{"formula": "InGaZnO₄", "sg": "P2/m, no. 10", "case": "N–N defect pair (NO–NO), Ga and Zn ordered in rows, charge +3, spin 1/2, on the O site with 2 Ga and 2 Zn at a mean 1.99 Å and the O site with 1 Ga and 3 In at a mean 2.15 Å, about Cs symmetry, nucleus: N with 1 N at 1.18 Å and 1 In at 2.35 Å, part of the defect and with the most spin", "xc": "HSE06", "isotropic ¹⁴N hyperfine coupling a [MHz]": 10.7, "axial ¹⁴N hyperfine coupling b (A∥ = a + 2b) [MHz]": 27.5, "quadrupole coupling eQVzz/h of ¹⁴N [MHz]": 5.02, "field-gradient asymmetry η": 0.15, "net spin on the atom (in its Voronoi cell) [electrons]": 0.505, "net s spin on the atom (in its PAW sphere) [electrons]": 0.009}
{"formula": "hole-induced peroxide defect (self-trapped holes, net charge +2) in amorphous In-Ga-Zn oxide of atomic ratio In:Ga:Zn = 2:3:1", "case": "on atoms within a few Å of an O site at the top of the valence band, originally bonded to Ga at 1.89 Å, Zn at 2.12 Å, In at 2.24 Å, In at 2.33 Å", "xc": "DD-PBE0", "remark": "a learned potential made the glass; not checked against measurements, and a related check on crystals missed; one site in one model", "transition level below conduction band (+2/0) [eV]": 2.48, "transition level above valence band (+2/0) [eV]": 1.26}
{"formula": "gas-phase dissociative electron attachment e⁻ + GaCl2(NEtMe) → GaCl2 + NEtMe⁻", "xc": "ωB97M-V//ωB97X-D3(BJ)", "remark": "not checked against measurements", "thermochemical threshold energy at 0 K [eV]": 2.54}
{"formula": "α-AlF3(01-12) at its fivefold site", "case": "ligand transfer F* + Hhfac → hfac* + HF, which hands hfac to a top Al atom (originally bonded to 5 F), 1.92 nm² cell", "xc": "r2SCAN+rVV10", "length of the new O-Al bond in the product [Å]": 1.86}
{"formula": "the aqueous equilibrium [Cd(HO2)(H2O)5]⁺ ⇌ [Cd(H2O2)(OH)2(H2O)2] + H2O + H⁺", "case": "ligand, in any protonation state: peroxide", "xc": "LC-ωPBE-D3(BJ)/SMD//B3LYP-D4 with no outer waters and a literature proton hydration energy", "remark": "the same calculation in ωB97M-V/SMD missed its lab check; the method's mean absolute error on like measurements is 4.1 log units; a structure keeps a stray imaginary mode", "pKa at 25 °C": 11.2}
{"formula": "clean Ru(0001)", "case": "MoCl5 adsorbed on a full inhibitor layer of (dimethylamino)trimethylsilane (bound by SiMe3(NMe2) → SiC5H14N* + ½ H2; 1.9 per nm²), less one molecule per cell,, at a gas pressure of 10 Pa, in a 1.57 nm² simulation cell", "xc": "transition-state theory on r2SCAN+rVV10", "remark": "not checked against measurements; with estimated vibrations", "log10 of the equilibrium fractional coverage by the intact molecule, ignoring reactions (400 °C)": 0.0}
{"formula": "Ge•(Si₂Ge) dangling bond near the relaxed Si₀.₅Ge₀.₅(001)/SiO₂ boundary", "case": "0.9 Å into the Si0.5Ge0.5 from interface 1, total charge 0, reaction: Ge• + H2O → Ge-OH + H", "xc": "HSE06", "remark": "one path at one site in one model; the released atom ends up bonded, not free; not checked against measurements", "energy of the initial state relative to the neutral dangling bond alone and H2O in the gas [eV]": 0.04, "energy of the transition state relative to the neutral dangling bond alone and H2O in the gas [eV]": 1.08}
{"formula": "ZrO₂:Gd (Pca2₁, 6.25% cation-site substitution, 1.56% of O sites vacant for charge balance)", "case": "unstressed, one Zr₃₀Gd₂O₆₃ special quasi-random structure, single-domain, long axis labelled 1, positive 3 along the polarization relative to the fluorite parent phase", "xc": "r2SCAN", "remark": "not checked against measurements", "elastic constant C11 [GPa]": 338, "elastic constant C22 [GPa]": 376, "elastic constant C33 [GPa]": 382, "elastic constant C23 [GPa]": 131, "elastic constant C13 [GPa]": 109, "elastic constant C12 [GPa]": 137}
{"formula": "Al", "sg": "Fm3̄m, no. 225", "case": "Pb substituting for Al at the (111) coherent twin boundary", "xc": "RPBE on rescaled r2SCAN geometries (VASP)", "remark": "not checked against measurements", "segregation energy (on the site nearest the fault plane, negative if bound) [eV]": -0.110}
{"formula": "antipolar orthorhombic (Pbca) ZrO2 with Cd on 3.12% of the cation sites and compensating vacancies on 1.56% of the O sites", "case": "stress-free, one quasi-random Zr31CdO63 cell", "xc": "LDA", "remark": "not checked against measurements", "shortest edge of the pseudocubic cell [Å]": 4.987, "middle edge of the pseudocubic cell [Å]": 5.050, "longest edge of the pseudocubic cell [Å]": 5.213}
{"formula": "the gas-phase dissociative electron attachment e⁻ + GeCl2(NH2) → GeCl2⁻ + NH2", "xc": "CCSD(T)//ωB97X-D3(BJ)", "remark": "not checked against measurements", "thermochemical threshold energy at 0 K [eV]": 0.19}
{"formula": "ferroelectric orthorhombic ZrO₂", "case": "Mg substitutional on Zr (MgZr)", "xc": "r2SCAN with HSE06 band edges", "remark": "the host's gap may be too narrow; the carriers probably lie mostly on the host's atoms", "transition level above valence band (0/-2) [eV]": 1.29, "transition level below conduction band (0/-2) [eV]": 4.21}
{"formula": "Al(C₂H₅)F* → Al(C₂H₅)* + F* on Al/Ni-terminated NiAl(110)", "xc": "r2SCAN+rVV10//rev-vdW-DF2", "remark": "the same calculation in rev-vdW-DF2 missed its lab check; the top lies below the separated reactants or products", "activation barrier from the adsorbed reactant [eV]": 0.84}
{"formula": "Si–O bond cleavage in the silicon cluster model SiH(SiH₃)₂-OH by HF in aqueous solution", "case": "3 added explicit waters, c(etchant) = 1 mol/L, along the associative path", "xc": "DLPNO-CCSD(T)/CBS//B3LYP-D4 plus ωB97M-V/SMD solvation", "remark": "this method missed its lab check", "Gibbs energy of the reactant complex relative to the separated reactants (25 °C) [kJ/mol]": 24.5, "Gibbs energy of the intermediate relative to the separated reactants (adduct, 25 °C) [kJ/mol]": 74.4, "Gibbs energy of the product complex relative to the separated reactants (25 °C) [kJ/mol]": 9.8}
{"formula": "unsupported 5-cation-layer Hf₀.₅Zr₀.₅O₂ (210) slab cleaved from the antipolar Pbca phase", "case": "10.0 x 5.2 x 5.1 Å reference cell for hkl, interleaved Hf and Zr planes, uncovered surfaces", "xc": "one-shot HSE06 on r2SCAN+rVV10 orbitals and geometries", "remark": "not checked against measurements; the k-mesh can miss a band edge", "electron affinity (from the bulk band edge, face with the higher vacuum level) [eV]": 1.46, "electron affinity (from the bulk band edge, face with the lower vacuum level) [eV]": 1.26}
{"formula": "crystalline MgO", "sg": "Fm-3m", "case": "etch reaction MgO(s) + 2 HCl(g) + 2 CO(g) → MgCl2(CO)2(g) + H2O(g)", "xc": "HSE06-D3(BJ)//r2SCAN+rVV10", "remark": "only r2SCAN+rVV10 has a lab check's verdict", "overall reaction energy per atom removed [eV]": 0.77}